Computed values

* Ag$_{2}$ReCl$_{6}$ (space group R-3, no. 148): r²SCAN+rVV10 incompressibility 28 GPa